Simulation summary

SrCu2O2 (I41/amd), +1% uniaxial strain along [001] / DFT-r2SCAN / atomic volume 15 Å^3/atom